Computed values

Formula; Symmetry; System; Method; Calculated band-gap energy [eV]
PbZnO₂; P4mm, No. 99; uniaxial [110] strain of +1.2%; HSE06@PBE; 2.9